a free-standing (001) film of 6 cation layers cut from polar orthorhombic (Pca21) Hf0.5Zr0.5O2 (polar axis c, Hf and Zr in alternate planes, 1×2 cell, with 2 × (OH⁻ added on the positive face and H⁺ added on the negative face), doped with 1 Ce for Hf per 53 Å² cell, dopants in the outermost cation layer at the polarization's negative face) was studied in PBEsol on r2SCAN+rVV10 geometries (remark: not checked against measurements), where its incorporation energy per Ce dopant from fluorite-structure CeO₂, with monoclinic HfO₂ as by-product equals -0.451 eV per Ce. An O atom (bonded to 3 In and 1 Ga at 2.11 to 2.22 Å) in amorphous InGaZnO_x (In/Ga/Zn molar ratio 2/3/1) (quenched structure 3, no defects) was studied in r2SCAN (remark: such values missed their lab check; a learned potential made the glass; the sign means little, as η is near 1), where its oxygen-17 quadrupolar coupling C_Q equals -2.29 MHz and its quadrupolar asymmetry parameter η_Q equals 0.97. Within r2SCAN on HSE06 geometries, an Al–P defect pair (Al_{Si}–P_{Si}) in zircon-type HfO₄Si (charge +1, spin 1/2, about Cs symmetry, nucleus: Si with 4 O at 1.63 Å, 3.31 Å from the atom with the most spin) is found to have a N↑ − N↓ in the atom's Voronoi cell of -0.001 electrons. Within r2SCAN ΔSCF on r2SCAN+rVV10 geometries, a surface Ni atom (bonded to 4 Si, and to C of the adsorbate; 0.1 Å above the adsorbate-free surface's top heavy atom) beside intact adsorbed CpH on clean NiSi(010) (Pnma setting, b the shortest axis) (adsorbate coverage of 0.89 per nm²) (remark: its lab check passed, but had no case like this; the thin slab distorts; the surface is metastable, as it has a lower form; its calibration, in a metal, may not carry over) is found to have a Ni 2p3/2 binding energy (referenced to the Fermi level, calibrated to one measured line) of 852.92 eV. Within r2SCAN, an O atom (bonded to 1 Ga and 3 Zn; 3.53 Å from the defect) at interstitial H (charge +1; as a hydroxyl; nearest metals Ga at 2.5 Å, In at 2.6 Å, In at 2.7 Å, Ga at 2.9 Å and Zn at 3.0 Å) in amorphous InGaZnO_x (In/Ga/Zn molar ratio 1/1/2) (remark: such values missed their lab check; a learned potential made the glass; the sign means little, as η is near 1) is found to have an oxygen-17 quadrupolar coupling C_Q of -3.50 MHz and a quadrupolar asymmetry parameter η_Q of 0.98. Within r2SCAN on r2SCAN+rVV10 geometries, a free-standing (101) slab of tetragonal (P42/nmc) ZrO₂ with 6 cation layers (3.6 × 3.6 × 5.2 Å cell setting, bare surfaces, 2 Zr replaced by Lu in the 2nd cation layer and 1 O removed from the slab per 45 Å² cell) (remark: not checked against measurements) is found to have an energy of solution of Lu from cubic bixbyite Lu₂O₃, releasing monoclinic ZrO₂ of -0.441 eV per Lu and a doping-induced shift of the dopant-side vacuum level relative to the far-side vacuum level of -0.96 eV. Within HSE06, a Mn–Li defect pair (Mn_{Ga}–Liᵢ) in hexagonal GaN (energetically preferred configuration in each charge state) (remark: the pair may not be bound; not checked against measurements) is found to have a ΔE^f (q = +2, E_F = E_v, hydrostatic, ΔV/V_0 = -1.5%) of 98 meV, a ΔE^f (q = +2, E_F = E_v, hydrostatic, ΔV/V_0 = +1.5%) of -96 meV, a ΔE_form (-2% biaxial strain, (001) plane, q = +2, E_F at VBM) of 373 meV, a ΔE_form (+2% biaxial strain, (001) plane, q = +2, E_F at VBM) of -116 meV, a formation energy at -1% strain under [100] uniaxial stress relative to the unstrained crystal, charge state +2, energetically most favourable orientation, Fermi level at the valence band maximum of 108 meV and a formation energy at +1% strain under [100] uniaxial stress relative to the unstrained crystal, charge state +2, energetically most favourable orientation, Fermi level at the valence band maximum of -14 meV. Within LAK on r2SCAN geometries, an O atom (bonded to 2 In and 1 Ga; 2.65 Å from the defect) at an O vacancy holding one H (charge -1; as H on metal; the missing O was bonded to 1 In and 3 Ga; nearest metals Ga at 1.4 Å, Ga at 2.0 Å, Ga at 2.3 Å, In at 3.1 Å and Ga at 3.3 Å) in amorphous In-Ga-O with In:Ga = 1:2 (remark: such values missed their lab check; a learned potential made the glass; metals trap two of the electrons, and in HSE06 such forms are almost never as stable as charge +1) is found to have an oxygen-17 quadrupolar coupling C_Q of -3.79 MHz. Within ωB97M-V/C-PCM//B3LYP-D4, the aqueous cleavage of the Si-O bond of Si(OH)3-OC(O)CH3 (a cluster model of deposited SiO2) by H3PO4 (3 further explicit waters, etchant at 1 mol/L, associative path) (remark: this method missed its lab check) is found to have a ΔG(separated reactants → reactant complex) at 25 °C of 10.4 kJ mol⁻¹, a ΔG_TS1 relative to the sum of the isolated reactants (Si–O bond making, T = 25 °C) of 29.1 kJ mol⁻¹, a ΔG_IM relative to the sum of the isolated reactants (adduct intermediate, T = 25 °C) of 22.9 kJ mol⁻¹ and a relative free energy of the product complex (PC) at 25 °C, with the sum of the isolated reactants set to zero of -15.3 kJ mol⁻¹. Within r2SCAN+rVV10, the reaction SiH2Cl2 → SiH2Cl* + Cl* (dissociative adsorption) on non-crystalline InGaZnO₄ with an adsorbate-free surface (calculated in a cell of 1.16 square nanometers) (remark: not checked against measurements; one patch of a glass that a learned potential made) is found to have an energy of adsorption of the unreacted species (exothermic taken as negative) of -1.19 eV. The recoil ejection of AlF2 from the surface of fluorinated α-Al2O3(0001), with 5.1 terminal F and 5.1 bridging F per nm² (kick along the outward normal to the group AlF2 as a whole with ligands that it shared with its neighbours, which has 2 Al-O and 2 F-Al bonds to the surface and whose Al lies 1.61 Å below the highest atom, 1.37 nm² cell at 0 K, one trajectory after a recoil of 14.82 eV) was studied in r2SCAN molecular dynamics, where its vertical displacement of AlF₂ at 91.7 fs equals 3.50 angstrom. An O atom (bonded to 2 In and 2 Zn; 2.83 Å from the defect) at an O vacancy (charge 0; the missing O was bonded to 4 Zn; nearest metals Zn at 1.5 Å, Zn at 1.6 Å, Zn at 1.7 Å, Zn at 2.9 Å and Zn at 3.2 Å) in amorphous InGaZnO_x (In/Ga/Zn molar ratio 5/1/6) was studied in r2SCAN (remark: not checked against measurements; a learned potential made the glass; with the core hole its sign may differ), where its initial-state O 1s core-level binding energy shift relative to the O average in the defect-free film equals 0.02 eV and its initial-state O 1s core-level binding energy shift relative to the same atom in the defect-free structure equals -0.01 eV. Within HSE06-D3(BJ)//r2SCAN+rVV10, the etch step Br2(g) → Br (held as an anion, near the surface but with no covalent bond to it) + Br (on the site's own Si and its neighbour Si), with the surface's Si-Si (the named bond) parted (the first reaction of Br2 near the Si-Si chain bond of (*Si)(*SiH)SiBr2; once the site has reacted with 1 HBr) on hydrogen-terminated silicon (110) with one Si-H bond per top-layer atom (computational cell spanning 1.25 nm² in the surface plane) (remark: r2SCAN+rVV10 missed its lab check on barriers; another bond may react more easily) is found to have an E_a (from the adsorbed state) of 0.64 eV, an E_TS (relative to separated reactants) of 0.22 eV, a back-reaction barrier of 0.39 eV and an overall barrier height (largest energy of any state relative to any preceding state) of 0.64 eV. one Ar atom on free-standing monolayer 1H-WS2 with a vacancy of one W and three of its S neighbours (cut from the upper face) was studied in r2SCAN+rVV10 (remark: r2SCAN+rVV10 missed its lab check on the few such cases measured; the defect has reconstructed, with an atom moved to another site), where its energy of the penetration transition state with respect to the free gas equals 4.02 eV, its E_ads,phys (upper side, < 0 if bound) equals -0.160 eV, its energy at the in-pore minimum relative to the free gas equals -0.147 eV, its permeation barrier measured from the upper-side physisorbed state equals 4.18 eV and its maximum energy along the penetration path relative to the in-pore well equals 4.17 eV. the reaction RhCp(CO)2* → Rh(cyclo[CCHCHCHCH])(CO)2* + H* on Rh(211) precovered with 1.7 (Cp) per nm² (1.78 nm² of surface per periodic cell) was studied in harmonic transition-state theory on RPBE//rev-vdW-DF2 (remark: the layer rearranges into a higher form than its reference, and a lower one may exist; an adsorbate's ring lies on the surface, and has nearly left its metal; the search may have missed a lower arrangement of the layer; the barrier may be too low, as DFT didn't follow the whole path; DFT didn't follow the whole path; the saddle is mainly another motion than the bond's breaking; may be too fast, as any rise to the separated fragments isn't counted), where its base-10 logarithm of the forward reaction rate constant in s⁻¹ at 200 °C equals 6.0, its base-10 logarithm of the forward reaction rate constant in s⁻¹ at 300 °C equals 7.3 and its base-10 logarithm of the forward reaction rate constant in s⁻¹ at 400 °C equals 8.3. Within r2SCAN with HSE06 band edges, Sr on the In site (Sr_{In}) in ordered In₀.₅Al₀.₅P (P4̄m2) (under the most favourable growth conditions for the dopant, Δμ_Sr = -2.39 eV and Δμ_In = -0.52 eV relative to the elemental phases) (remark: not checked against measurements) is found to have a charge-state -1 formation energy (E_F at the VB maximum) of 3.40 eV and a ΔH_f (E_F = E_VBM + E_g/2) of 2.27 eV.